Calculated properties

r²SCAN+rVV10 predicts that free-standing 1T-SnS$_2$ monolayer with B at the Sn site (remark: a further charge may be stable) has a most stable charge with Fermi level in mid gap of 1 e.
RPBE on rescaled r²SCAN geometries predicts that F$_\text{i}$ in NiSi in No. 62 (alternative low-energy configuration, F coordinated to 1 Si and 3 Ni, 1.02 Å from the closest Si site of the defect-free lattice) (remark: not checked against measurements) has a relative energy (above r2SCAN's most stable site, which has F next to 1 Si and 2 Ni, host Si displaced off the lattice sites; without zero-point energy) of 0.12 eV.
HSE06-D3(BJ)//r²SCAN+rVV10 gives the reaction O-H* + Ru(PhEt)(Et-chd) → O-Ru(PhEt)(Et-chd·H)* (Ru(PhEt)(Et-chd) = (1-ethyl-1,4-cyclohexadiene)(ethylbenzene)ruthenium) at a full inhibitor layer of acetic acid (bound by AcOH + OH* → C2H3O2* + H2O; 0.7 per nm²) on methylated amorphous SiO2 (a model of SiOCH), with 2.8 Si-CH3 and 1.4 OH per nm² (1.45 nm² cell) (remark: not checked against measurements; crowded by its periodic images; one patch of a glass that a learned potential made; the slab may have a lower form) an activation barrier (from the adsorbed state) of 2.05 eV.
r²SCAN + spin-orbit coupling gives ZrCuSiP in P4/nmm (r2SCAN structure) a ballistic conductance per area (across the (001) plane) of 0.151 ×10¹⁵ S/m², a ballistic conductance per area (across the (100) plane) of 0.277 ×10¹⁵ S/m², a ballistic conductance per area (across the (110) plane) of 0.244 ×10¹⁵ S/m², a ballistic conductance per area (across the (101) plane) of 0.267 ×10¹⁵ S/m² and a ballistic conductance per area (across the (111) plane) of 0.241 ×10¹⁵ S/m².
PBEsol ΔSCF on r²SCAN geometries predicts that N$_\text{Al}$ in wurtzite AlN in No. 186 (charge 0, atom: N with 3 N at 1.54 to 1.57 Å, part of the defect) (remark: such values missed their lab check) has a core-level N 1s binding-energy shift (relative to the perfect crystal) of 4.44 eV.
r2SCAN gives W in No. 229 (remark: not checked against measurements) a ballistic conductance per area (across the (001) plane) of 0.884 ×10¹⁵ S/m², a ballistic conductance per area (across the (110) plane) of 0.803 ×10¹⁵ S/m², a ballistic conductance per area (across the (111) plane) of 0.844 ×10¹⁵ S/m² and a ballistic conductance per area (mean over all planes) of 0.844 ×10¹⁵ S/m².
r²SCAN+rVV10 predicts that pyrrole adsorbed on bare Rh(111) (coverage 1.01 × 10¹⁴ cm⁻², molecular state) has a net Bader charge on the adsorbate of -0.05 e and a work function change on adsorption of -1.35 eV.
RPBE//rev-vdW-DF2 predicts that the step with initial state cyclo[C(C(CH$_3$)$_2$)CHCHC(CH$_3$)(O)CHCH]* and final state cyclo[C(C(CH$_2$)(CH$_3$))CHCHC(CH$_3$)(O)CHCH]* + H* on Ru (10$\bar{1}$1) has an activation barrier from the adsorbed reactant of 0.49 eV.
r²SCAN ΔSCF on r²SCAN+rVV10 geometries predicts that a C atom (bonded to 2 H, O and C; C-O 1.46 Å, C-C 1.51 Å) of intact adsorbed Si(OEt)4 on bare a-InGaZnO$_4$ (surface coverage 0.86 nm⁻²) (remark: not checked against measurements; one small patch, and a learned potential made the glass; at best metastable, as a reacted form is lower) has a core-level C 1s binding-energy shift (relative to C bonded to 2 H, O and C in gaseous Si(OEt)4) of 0.39 eV, an initial-state part of the C 1s shift (relative to C bonded to 2 H, O and C in gaseous Si(OEt)4) of 1.52 eV and a final-state (screening) part of the C 1s shift (relative to C bonded to 2 H, O and C in gaseous Si(OEt)4) of -1.13 eV.
r2SCAN predicts that NbAs in No. 109 (remark: not checked against measurements) has a bulk ballistic conductance per area at 300 K (along [110]) of 0.0562 ×10¹⁵ S/m².
RPBE//rev-vdW-DF2 gives the reaction CH3NH* → CH3* + NH* on Si-terminated TaSi2(10-12) (remark: not checked against measurements; the surface itself rearranges) a reaction energy (each species adsorbed separately) of -0.55 eV.
ωB97M(2)//PBE0-D3(BJ) predicts that the gas-phase reaction B(NEtMe)3 + H2S → B(NEtMe)2(SH) + HNEtMe (remark: not checked against measurements; the barrier from the reactants' complex may be much higher) has an activation enthalpy at 298 K (one step, from separated reactants) of 73.0 kJ/mol.
ωB97M-V//ωB97X-D3(BJ) predicts that the gas-phase dissociative ionization e⁻ + AlCl(NHtBu) → Al(NHtBu)⁺ + Cl + 2 e⁻ (remark: not checked against measurements) has a thermochemical threshold energy at 0 K of 11.07 eV.
PBEsol gives tetragonal (P42/nmc) ZrO2 with Ga on 6.25% of the cation sites and compensating vacancies on 1.56% of the O sites (clamped to the polar phase's (111) plane at -3% biaxial strain, in its own lowest orientation, one quasi-random Zr30Ga2O63 cell) (remark: not checked against measurements; the tetragonal cell is distorted, and is tetragonal only on average) a mean optical permittivity of 5.40.
RPBE//rev-vdW-DF2 predicts that C$_2$H$_4$ on Ni-terminated δ-Ni$_2$Si(100), indexed with b < a < c (remark: the same calculation in rev-vdW-DF2 missed its lab check) has an adsorption energy (negative if bound) of -0.79 eV and a formation energy (against CH4(g) and H2(g)) of 1.64 eV.
r2SCAN gives a Zn atom (bonded to 3 O; 3.47 Å from the defect) at an O vacancy (charge 0; the missing O was bonded to 1 In, 1 Ga and 2 Zn; nearest metals In at 1.5 Å, Zn at 2.2 Å, Zn at 2.3 Å, Ga at 2.7 Å and Zn at 3.5 Å) in amorphous phase of In-Ga-Zn-O with 1:1:2 cation stoichiometry (remark: such values missed their lab check; a learned potential made the glass) a quadrupole coupling C_Q of ⁶⁷Zn of 50.3 MHz and a field-gradient asymmetry η of 0.58.
r²SCAN+rVV10 on rev-vdW-DF2 geometries gives an ordered monolayer of the carboxylic acid C5H10O2 (R-COOH → RCOO* + ½ H2, R = butyl) on bare (110)-oriented molybdenum surface (molecules packed at 3.58 per nm², 1 to a cell) (remark: this kind of calculation missed its lab check; such changes were mostly too negative; a carboxylate has bent over, and binds through its carbon too) a change in work function on coating of -1.00 eV.
ωB97M-V//r²SCAN+rVV10 predicts that GaMe3 adsorbed on hydroxylated wurtzite ZnO(0001), with 5.6 bridging OH per nm² (coverage 0.92 per nm², intact) (remark: not checked against measurements; the slab has an unscreened polarization field; at best metastable, as a reacted form is lower in r2SCAN+rVV10; a bond of the surface opens) has an adsorption energy (negative if bound) of -1.64 eV.
PBEsol predicts that anatase TiO2 with 1 Dy for Ti and 1 Ta for Ti in 8 formula units (lowest arrangement found, stress-free, space group P1) (remark: not checked against measurements) has a lowest zone-center optical phonon (24-atom cell, no LO-TO splitting) of 45 cm-1 and a highest zone-center optical phonon (24-atom cell, no LO-TO splitting) of 905 cm-1.
RPBE//rev-vdW-DF2 predicts that Nb3I8 in R-3m (remark: not checked against measurements; open d shells are described poorly without a U) has a harmonic enthalpy of formation at 298 K (from solid Nb and I2 gas at 1 bar) of -0.472 eV/atom.
LAK + Boltzmann transport with a constant mean free path gives Zr$_3$Cu$_4$Si$_2$ in No. 189 (DFT-r2SCAN optimised crystal structure) (remark: the same calculation in r2SCAN missed its lab check; a component's sign depends on the scattering that is assumed) an ordinary weak-field Hall coefficient at 295 K (negative if electron-like) (field along a) of -7.61 ×10⁻¹⁰ m³/C, an ordinary weak-field Hall coefficient at 295 K (negative if electron-like) (field along c) of -1.12 ×10⁻¹⁰ m³/C and an ordinary weak-field Hall coefficient at 295 K (negative if electron-like) (averaged over directions) of -5.45 ×10⁻¹⁰ m³/C.
r2SCAN predicts that an O atom (bonded to 1 In, 1 Ga and 2 Zn; 3.96 Å from the defect) at interstitial H (charge -1; as a hydroxyl; nearest metals Zn at 2.4 Å, Zn at 2.4 Å, Ga at 3.1 Å, In at 3.4 Å and Ga at 3.4 Å) in amorphous phase of In-Ga-Zn-O with 1:1:4 cation stoichiometry (remark: not checked against measurements; a learned potential made the glass; metals trap two of the electrons, and in HSE06 such forms are almost never as stable as charge +1; without the cell's charged background, about 0.2 eV higher per unit of positive charge; with the core hole its sign may differ) has an initial-state O 1s binding-energy shift (relative to its element's mean in the defect-free film) of 0.80 eV and an initial-state O 1s binding-energy shift (relative to the same atom without the defect) of 0.06 eV.
r²SCAN on r²SCAN+rVV10 geometries gives a C atom (in C4H12NSi; bonded to 3 H and Si; C-Si 1.84 Å) of the adsorbed product of the step SiMe2(NMe2)2 → SiMe2(NMe2)* + NMe2* on bare α-Al$_2$O$_3$ (0001) substrate (surface coverage 0.73 nm⁻²) (remark: the product may have lower forms) a Bader charge of C (ground state) of -0.85 e, a Bader charge of C (with the core hole, counting its charge) of -1.48 e and an adsorbate's gain of Bader electrons with the core hole (which overstates the charge transfer) of 0.11.
rev-vdW-DF2 predicts that the reaction MoCl2* + H* → MoCl* + HCl* on Si-terminated Mo3Si(110) has a Mo-Cl distance in the transition state (breaking bond) of 3.83 Å, a Cl-H distance in the transition state (forming bond) of 1.45 Å, a magnitude of the transition state's imaginary frequency (rigid slab) of 104 cm-1, a net Bader charge on the adsorbate in the transition state of -0.17 e and a zero-point correction to the forward barrier of -0.10 eV.